Q: What does r2SCAN give for Sn2Rh3Nb (space group Imma)?
A: The mean Bader effective charge QB of Nb is 1.04 e, the mean Bader effective charge QB of Rh is -0.76 e and the mean Bader effective charge QB of Sn is 0.62 e.

Q: What does r2SCAN give for BaLa3Au4 (space group Pm)?
A: The mean Bader effective charge QB of Ba is 1.17 e, the mean Bader effective charge QB of La is 1.47 e and the mean Bader effective charge QB of Au is -1.40 e.

Task: estimate the r2SCAN+U result for Cs2UBr5F (space group Cm).
Answer: mean Bader effective charge QB of Cs 0.88 e, mean Bader effective charge QB of U 2.36 e, mean Bader effective charge QB of Br -0.68 e and mean Bader effective charge QB of F -0.71 e

Task: estimate the r2SCAN result for Ba2SrZn6 (space group P6/mmm).
Answer: mean Bader effective charge QB of Ba 1.16 e, mean Bader effective charge QB of Sr 1.35 e and mean Bader effective charge QB of Zn -0.61 e

Task: estimate the r2SCAN result for Rh6SrGe4 (space group P-6m2).
Answer: mean Bader effective charge QB of Sr 1.36 e, mean Bader effective charge QB of Rh -0.41 e and mean Bader effective charge QB of Ge 0.28 e

Q: What does r2SCAN give for RhMn3Sc2Si4 (space group P-4m2)?
A: The mean Bader effective charge QB of Sc is 1.61 e, the mean Bader effective charge QB of Mn is 0.22 e, the mean Bader effective charge QB of Rh is -1.22 e and the mean Bader effective charge QB of Si is -0.66 e.

Q: What does r2SCAN give for NbTbBa2O6 (space group I4/m)?
A: The mean Bader effective charge QB of Ba is 1.58 e, the mean Bader effective charge QB of Tb is 2.16 e, the mean Bader effective charge QB of Nb is 2.87 e and the mean Bader effective charge QB of O is -1.36 e.

Task: estimate the r2SCAN+rVV10 result for Ga2CuKCl8 (space group P-3).
Answer: mean Bader effective charge QB of K 0.90 e, mean Bader effective charge QB of Cu 0.73 e, mean Bader effective charge QB of Ga 1.63 e and mean Bader effective charge QB of Cl -0.61 e

Q: What does r2SCAN give for Sn4Pd2La3 (space group C2/m)?
A: The mean Bader effective charge QB of La is 1.55 e, the mean Bader effective charge QB of Pd is -1.03 e and the mean Bader effective charge QB of Sn is -0.65 e.

Q: What does r2SCAN give for CrMnRh4Ga2 (space group P4/mmm)?
A: The mean Bader effective charge QB of Cr is 1.00 e, the mean Bader effective charge QB of Mn is 0.87 e, the mean Bader effective charge QB of Rh is -0.73 e and the mean Bader effective charge QB of Ga is 0.53 e.

Q: What does r2SCAN give for Ca6In2ON (space group Fm-3m)?
A: The mean Bader effective charge QB of Ca is 1.34 e, the mean Bader effective charge QB of In is -2.20 e, the mean Bader effective charge QB of O is -1.59 e and the mean Bader effective charge QB of N is -2.07 e.

Q: What does r2SCAN give for NaBO2 (space group R-3c)?
A: The mean Bader effective charge QB of Na is 0.89 e, the mean Bader effective charge QB of B is 2.40 e and the mean Bader effective charge QB of O is -1.65 e.

Task: estimate the r2SCAN+rVV10 result for PuHBr2 (space group P63/mmc).
Answer: mean Bader effective charge QB of Pu 1.83 e, mean Bader effective charge QB of H -0.57 e and mean Bader effective charge QB of Br -0.63 e

Task: estimate the r2SCAN result for Mn3Hf2Ge (space group P63/mmc).
Answer: mean Bader effective charge QB of Hf 1.17 e, mean Bader effective charge QB of Mn -0.37 e and mean Bader effective charge QB of Ge -1.23 e

Task: estimate the r2SCAN+rVV10 result for C9H10ClF2NPd (space group P-1).
Answer: mean Bader effective charge QB of N -1.01 e, mean Bader effective charge QB of H 0.06 e, mean Bader effective charge QB of Pd 0.55 e, mean Bader effective charge QB of C 0.20 e, mean Bader effective charge QB of Cl -0.54 e and mean Bader effective charge QB of F -0.69 e

Task: estimate the r2SCAN result for SnIr5Sc2 (space group Pbam).
Answer: mean Bader effective charge QB of Sc 1.63 e, mean Bader effective charge QB of Ir -0.77 e and mean Bader effective charge QB of Sn 0.61 e

Q: What does r2SCAN give for FeRu2Ir9 (space group P4/mmm)?
A: The mean Bader effective charge QB of Fe is 0.89 e, the mean Bader effective charge QB of Ru is 0.39 e and the mean Bader effective charge QB of Ir is -0.19 e.

Task: estimate the r2SCAN result for MnAgOTe (space group P4/nmm).
Answer: mean Bader effective charge QB of Ag 0.21 e, mean Bader effective charge QB of Mn 1.51 e, mean Bader effective charge QB of O -1.31 e and mean Bader effective charge QB of Te -0.41 e

Task: estimate the r2SCAN result for La3Si2O7Cl3 (space group P21).
Answer: mean Bader effective charge QB of La 2.23 e, mean Bader effective charge QB of Si 3.32 e, mean Bader effective charge QB of O -1.58 e and mean Bader effective charge QB of Cl -0.75 e

Task: estimate the r2SCAN result for NpFe2Ge2 (space group C2/m).
Answer: mean Bader effective charge QB of Np 1.41 e, mean Bader effective charge QB of Fe 0.13 e and mean Bader effective charge QB of Ge -0.84 e

Task: estimate the r2SCAN result for Al2VTa (space group P4/mmm).
Answer: mean Bader effective charge QB of Ta -0.68 e, mean Bader effective charge QB of V 0.45 e and mean Bader effective charge QB of Al 0.11 e

Q: What does r2SCAN give for CuY6S4 (space group Cmcm)?
A: The mean Bader effective charge QB of Y is 1.54 e, the mean Bader effective charge QB of Cu is -2.39 e and the mean Bader effective charge QB of S is -1.72 e.

Q: What does r2SCAN+rVV10 give for Y2BaS4 (space group Pnma)?
A: The mean Bader effective charge QB of Ba is 1.48 e, the mean Bader effective charge QB of Y is 2.04 e and the mean Bader effective charge QB of S is -1.39 e.

Task: estimate the r2SCAN result for Na7O2At3 (space group I4/mmm).
Answer: mean Bader effective charge QB of Na 0.84 e, mean Bader effective charge QB of O -1.62 e and mean Bader effective charge QB of At -0.88 e

Q: What does r2SCAN give for SnZnPd4Sc2 (space group R-3m)?
A: The mean Bader effective charge QB of Sc is 1.64 e, the mean Bader effective charge QB of Pd is -0.91 e, the mean Bader effective charge QB of Zn is 0.23 e and the mean Bader effective charge QB of Sn is 0.15 e.

Task: estimate the r2SCAN+U result for La3Fe4CmO12 (space group Pm).
Answer: mean Bader effective charge QB of La 2.15 e, mean Bader effective charge QB of Fe 1.89 e, ⟨q_Bader⟩(Cm) 2.13 e and mean Bader effective charge QB of O -1.34 e

Q: What does r2SCAN give for TlPd6Sc (space group P4/mmm)?
A: The mean Bader effective charge QB of Sc is 1.67 e, the mean Bader effective charge QB of Pd is -0.35 e and the mean Bader effective charge QB of Tl is 0.45 e.

Task: estimate the r2SCAN result for YbGa (space group Pm-3m).
Answer: mean Bader effective charge QB of Yb 1.25 e and mean Bader effective charge QB of Ga -1.25 e

Task: estimate the r2SCAN result for W2UAg2O10 (space group Pnma).
Answer: mean Bader effective charge QB of Ag 0.81 e, mean Bader effective charge QB of U 3.03 e, mean Bader effective charge QB of W 3.08 e and mean Bader effective charge QB of O -1.08 e

Q: What does r2SCAN give for Ag4Au7Ga (space group P-1)?
A: The mean Bader effective charge QB of Ag is 0.23 e, the mean Bader effective charge QB of Au is -0.23 e and the mean Bader effective charge QB of Ga is 0.69 e.

Q: What does r2SCAN give for Al4Ga3AuSr2 (space group P-4m2)?
A: The mean Bader effective charge QB of Sr is 1.35 e, the mean Bader effective charge QB of Au is -2.06 e, the mean Bader effective charge QB of Ga is -1.63 e and the mean Bader effective charge QB of Al is 1.06 e.

Q: What does r2SCAN give for Rh3Hf2Sc2 (space group R-3m)?
A: The mean Bader effective charge QB of Sc is 1.50 e, the mean Bader effective charge QB of Hf is 1.58 e and the mean Bader effective charge QB of Rh is -2.06 e.